{"compound": "ZrTa2O7", "space_group": "C2/c, No. 15", "method": "HSE06", "computed least direct gap [eV]": 4.99, "computed band gap with spin-orbit coupling [eV]": 4.86}